Calculations on a neutral vacant Se site (next to 2 Ti and 1 Zr) in a sheet of ordered Zr₀.₂₅Ti₀.₇₅Se₂ (supercell size: 36 atoms, reference: pure elements) with SCAN+rVV10 (remark: doubtful: it includes the strain energy of another functional's geometry) yield a defect formation energy of 1.88 eV.
With DFT (r2SCAN), we obtain for a neutral P interstitial in In8PAs3Sb4 (space group R3m) (48-atom cell, from the pure elements) a defect formation energy of 1.87 eV.
Calculations on neutral antisite Sc on the vanadium sublattice in ScVCr₂O₆ (space group R3) (supercell size: 40 atoms, reference: pure elements) with DFT (r2SCAN) (remark: doubtful) yield a defect formation energy of -3.10 eV.
With DFT-PBEsol, we obtain for a neutral vacant Ni site in NiCu₄ (space group I4/mmm) (Ni-rich limit, 25-atom supercell) a defect formation energy of 1.32 eV.
Calculations on neutral antisite P on the Pt sublattice (next to 3 Sb) in La₂Pt₂SbP (space group P3m1) (supercell size: 24 atoms, reference: pure elements) with DFT (LDA) (remark: doubtful: it includes the strain energy of another functional's geometry) yield a defect formation energy of 1.48 eV.
With DFT-PBEsol, we obtain for a neutral vacant N site in Ba₂IrAgN (space group P4/mmm) (supercell size: 30 atoms, reference: pure elements) a defect formation energy of 3.91 eV.
Calculations on a neutral vacant O site in BaCuO₂ (barium cuprate) (space group P3₁21) (supercell size: 36 atoms, reference: pure elements) with hybrid DFT (HSE06) (remark: doubtful: it includes the strain energy of another functional's geometry) yield a defect formation energy of 0.90 eV.
With hybrid DFT (HSE06), we obtain for a neutral vacant O site (next to 3 In and 1 Mg) in MgCdIn₄O₈ (space group R3m) (supercell size: 28 atoms, reference: pure elements) (remark: doubtful: it includes the strain energy of another functional's geometry) a defect formation energy of 4.50 eV.
With DFT-PBEsol, we obtain for neutral antisite Sb on the Y sublattice (next to 3 Sb and 3 Te) in Y₈Sb₃PTe₄ (space group R3̄m) (supercell size: 32 atoms, reference: pure elements) a defect formation energy of 3.31 eV.
With DFT (r2SCAN), we obtain for neutral antisite Ti on the Cr sublattice (site 1 of 2) in NiCr₂TiO₆ (space group R3) (supercell size: 40 atoms, reference: pure elements) a defect formation energy of -1.91 eV.
Calculations on a neutral vacant P site (site 3 of 5) in In₄Ga₂P₅As (space group Cm) (supercell size: 36 atoms, reference: pure elements) with DFT (r2SCAN) yield a defect formation energy of 2.56 eV.
With MACE-MPA-0+D3(BJ) (machine-learned potential), we obtain for a neutral vacant K site in KVCl₆ (space group F4̄3m) (supercell size: 32 atoms, reference: pure elements) a defect formation energy of 4.58 eV.